When the hafnium vanadium sulfide Hf₂VS₆ in R3̄ (at 2 gigapascals) is calculated with OFR2, the R(589 nm) is 35.80 %, the n(589 nm) is 3.217, the n(193 nm) is 2.155 and the 193 nm extinction coefficient is 1.514.
When intermetallic PtCuAl₂ in Imm2 (fixed NiCuAl₂ cell) is calculated with GGA-PBEsol, the DOS near EF (about ±0.2 eV) is 0.340 states/eV per atom and the ⟨vF⟩ is 7.278 10⁵ m/s.
We ran MACE-MPA-0 (machine-learned potential) on Ti6Fe2Co3Ir in I4mm (-3% biaxial strain in the (110) plane) and found that its mean atomic volume is 13.3 Å3/atom.
When ZnSrAsH in R3̄m is calculated with MACE-MPA-0 (machine-learned potential) (remark: without LO-TO splitting), the highest Γ-point phonon frequency is 1228 1/cm.
We ran LDA on CrW₄NbTiTa in R3̄m (ordered, space group R3̄m, 100% unlike pairs) and found that its calculated Eg is 0.00 eV.
When Sr2MgPd4Sb3 in P-4m2 is calculated with LDA (remark: doubtful: it includes the strain energy of another functional's geometry), the enthalpy of formation is -0.82 eV/atom.
When BaLi₂SiO₄ in I4̄2m (+2% isotropic strain within the (100) plane) is calculated with G0W0+BSE, the median photon energy of the optical transitions is 10.61 eV.
We ran GGA-PBEsol on Be₃CdS₃Te in R3m and found that its elastic constant C33 is 120.1 GPa, its elastic constant C44 is 31.58 GPa, its VRH Poisson's ratio is 0.286, its polycrystalline longitudinal elastic wave velocity vl is 5.451 km s⁻¹, its transverse sound velocity vt of the polycrystalline aggregate is 2.982 km s⁻¹ and its Debye temperature derived from elastic moduli is 374.2 K.
When Cu4CdHgBr8 in Amm2 is calculated with r2SCAN+D3(BJ), the electron effective mass m* is 0.27 m_0.
When TeAsCl in P3m1 is calculated with PET-MAD-S 1.6+D3(BJ) (machine-learned potential), the bulk modulus B0 is 28 GPa.
When TaIr3 in R-3m is calculated with GGA-PBEsol (remark: without LO-TO splitting), the highest Γ-point phonon frequency is 214 1/cm.
We ran r²SCAN on Ga₄NP₃ in P3m1 (uniaxial strain ε = +2% along [11̄00]) and found that its total energy per atom referenced to zero strain is 2.721 meV/atom and its tension-positive uniaxial stress is 2.510 GPa.